{"formula": "Sr3Ir4Si4", "sg": "Immm", "xc": "r2SCAN", "DOS(EF) [per eV per atom]": 0.33}
{"formula": "tetragonal Mg6PdAu", "sg": "I4/mmm, No. 139", "xc": "r2SCAN", "DOS(EF) [per eV per atom]": 0.28}
{"formula": "hexagonal YPd2Ga3", "sg": "P6/mmm, No. 191", "xc": "r2SCAN", "DOS(EF) [per eV per atom]": 0.32}
{"formula": "hexagonal MgCu2Zn3", "sg": "P6_3/mmc, No. 194", "xc": "r2SCAN", "DOS(EF) [per eV per atom]": 0.22}
{"formula": "Pd14CuGa", "sg": "Amm2", "xc": "r2SCAN", "DOS(EF) [per eV per atom]": 1.09}
{"formula": "monoclinic SrPd2Sb2", "sg": "P2_1/m, No. 11", "xc": "r2SCAN", "DOS(EF) [per eV per atom]": 0.41}
{"formula": "orthorhombic Ag3BSe4", "sg": "Pmn2_1, No. 31", "xc": "r2SCAN", "DOS(EF) [per eV per atom]": 0.72}
{"formula": "orthorhombic Er2Ru3Si5", "sg": "Ibam, No. 72", "xc": "r2SCAN", "DOS(EF) [per eV per atom]": 0.15}
{"formula": "Ti6RuSn2", "sg": "P-62m", "xc": "r2SCAN", "DOS(EF) [per eV per atom]": 0.99}
{"formula": "orthorhombic Hf4IrGa3", "sg": "Pmm2, No. 25", "xc": "r2SCAN", "DOS(EF) [per eV per atom]": 0.47}
{"formula": "tetragonal BaMnRuAs2", "sg": "I-4m2, No. 119", "xc": "r2SCAN", "DOS(EF) [per eV per atom]": 0.49}
{"formula": "Y7In3N2", "sg": "Cmmm", "xc": "r2SCAN", "DOS(EF) [per eV per atom]": 0.39}
{"formula": "Ba8IrO2", "sg": "C2/m", "xc": "r2SCAN+rVV10", "DOS(EF) [per eV per atom]": 0.51}
{"formula": "tetragonal V4MnGa", "sg": "P4/mmm, No. 123", "xc": "r2SCAN", "DOS(EF) [per eV per atom]": 0.74}
{"formula": "monoclinic Sc4BiSb2Se", "sg": "P2/m, No. 10", "xc": "r2SCAN", "DOS(EF) [per eV per atom]": 0.30}
{"formula": "orthorhombic Nb6RhPt5", "sg": "Immm, No. 71", "xc": "r2SCAN", "DOS(EF) [per eV per atom]": 0.56}
{"formula": "tetragonal ScZrPd14", "sg": "P4/mmm, No. 123", "xc": "r2SCAN", "DOS(EF) [per eV per atom]": 0.85}
{"formula": "SrNi2Ga2", "sg": "P4/nmm", "xc": "r2SCAN", "DOS(EF) [per eV per atom]": 0.60}
{"formula": "monoclinic Nb2Se", "sg": "C2/m, No. 12", "xc": "r2SCAN", "DOS(EF) [per eV per atom]": 0.53}
{"formula": "tetragonal Zr4AuGe", "sg": "P4/mcc, No. 124", "xc": "r2SCAN", "DOS(EF) [per eV per atom]": 0.93}
{"formula": "rhombohedral Fe2Co3", "sg": "R-3m, No. 166", "xc": "r2SCAN", "DOS(EF) [per eV per atom]": 0.50}
{"formula": "orthorhombic Ca3LaS4", "sg": "Cmmm, No. 65", "xc": "r2SCAN", "DOS(EF) [per eV per atom]": 0.25}
{"formula": "tetragonal Ni12ZnSn3", "sg": "P4/mmm, No. 123", "xc": "r2SCAN", "DOS(EF) [per eV per atom]": 0.64}
{"formula": "Pu3Al", "sg": "Pm-3m", "xc": "r2SCAN", "DOS(EF) [per eV per atom]": 0.66}
{"formula": "orthorhombic Cs2LiCrS4", "sg": "Fddd, No. 70", "xc": "r2SCAN+rVV10", "DOS(EF) [per eV per atom]": 0.49}
{"formula": "monoclinic AgPdBr5", "sg": "C2/c, No. 15", "xc": "r2SCAN+rVV10", "DOS(EF) [per eV per atom]": 0.37}
{"formula": "tetragonal Cr4Ru", "sg": "I4/m, No. 87", "xc": "r2SCAN", "DOS(EF) [per eV per atom]": 0.54}
{"formula": "tetragonal Hf5TaRh4", "sg": "P4/mmm, No. 123", "xc": "r2SCAN", "DOS(EF) [per eV per atom]": 0.66}
{"formula": "cubic EuNi2", "sg": "Fd-3m, No. 227", "xc": "r2SCAN", "DOS(EF) [per eV per atom]": 1.25}
{"formula": "rhombohedral La3Ir8Sn", "sg": "R3m, No. 160", "xc": "r2SCAN", "DOS(EF) [per eV per atom]": 0.97}
{"formula": "tetragonal La8Ge5As", "sg": "I-4, No. 82", "xc": "r2SCAN", "DOS(EF) [per eV per atom]": 0.80}
{"formula": "rhombohedral RbEuS2", "sg": "R-3m, No. 166", "xc": "r2SCAN+rVV10", "DOS(EF) [per eV per atom]": 0.66}